Computed values

## TiS (P-6m2), +2.4% biaxial (11-20) strain at constant perpendicular cell length
GFN1-xTB (tight binding) results
density of states N(E) averaged over approximately EF ± 0.2 eV: 2.584 states/eV per atom
⟨vF⟩: 0.551 10⁵ m/s
strain-induced change in total energy: 16.72 meV per atom
average in-plane stress (σxx + σyy)/2 (tensile > 0): 5.084 GPa

## RhPtAgAl (F-43m), at 5 GPa
HSE06 results
density of states N(E) averaged over approximately EF ± 0.2 eV: 0.381 states/eV per atom
⟨vF⟩: 6.660 10⁵ m/s

## Mo2Co3Al (Cmmm), under an applied pressure of 4 GPa
r2SCAN results
density of states N(E) averaged over approximately EF ± 0.2 eV: 0.680 states/eV per atom

## HfZrWSe6 (P312)
optB88-vdW results
density of states N(E) averaged over approximately EF ± 0.2 eV: 0.637 states/eV per atom

## ThPb (I41/amd)
r2SCAN results
density of states N(E) averaged over approximately EF ± 0.2 eV: 0.882 states/eV per atom
⟨vF⟩: 4.221 10⁵ m/s
structural energy difference relative to the P4/mmm form: 33.50 meV per atom

## V5Mo3 (P4/mmm), uniaxially strained by +1.2% along [001]
optB86b-vdW results
density of states N(E) averaged over approximately EF ± 0.2 eV: 1.053 states/eV per atom

## Sr2Pt3ZnGe4 (P-4m2)
PBEsol results
density of states N(E) averaged over approximately EF ± 0.2 eV: 0.427 states/eV per atom

## InGa3N3Sb (Cm), (001) biaxial strain, ε = -1.2%
AM05 results
density of states N(E) averaged over approximately EF ± 0.2 eV: 0.164 states/eV per atom
average in-plane stress (σxx + σyy)/2 (tensile > 0): -0.986 GPa

## MoVS2Se2 (P-6m2)
LDA results
density of states N(E) averaged over approximately EF ± 0.2 eV: 0.599 states/eV per atom
DOS spin polarization near EF: -16.82 %
maximum local spin moment: 0.307 Bohr magnetons

## YNiLi (Pmma)
r2SCAN results
density of states N(E) averaged over approximately EF ± 0.2 eV: 0.705 states/eV per atom

## PtPdNi2SiGe3 (Pm), uniaxially strained by -1.6% along [001]
PBEsol results
density of states N(E) averaged over approximately EF ± 0.2 eV: 0.307 states/eV per atom
strain-induced change in total energy: 1.549 meV per atom
axial stress under uniaxial loading (tensile positive): -2.189 GPa

## MnTaSe3 (P21/m), under an applied pressure of 4 GPa
rMS-RPBEl results
density of states N(E) averaged over approximately EF ± 0.2 eV: 0.466 states/eV per atom
maximum local spin moment: 3.554 Bohr magnetons

## Hf2ZrTiN4 (C2/m), (100) biaxial strain, ε = +1.5%
r2SCAN results
density of states N(E) averaged over approximately EF ± 0.2 eV: 0.369 states/eV per atom
strain-induced change in total energy: 7.407 meV per atom
average in-plane stress (σxx + σyy)/2 (tensile > 0): 7.282 GPa

## Ni2AuIn (P4/mmm)
r2SCAN results
density of states N(E) averaged over approximately EF ± 0.2 eV: 0.300 states/eV per atom
⟨vF⟩: 4.108 10⁵ m/s

## HfPt8 (I4/mmm)
BEEF-vdW results
density of states N(E) averaged over approximately EF ± 0.2 eV: 0.982 states/eV per atom

## Ga3BiTe2 (I4/mmm)
PBEsol results
density of states N(E) averaged over approximately EF ± 0.2 eV: 0.358 states/eV per atom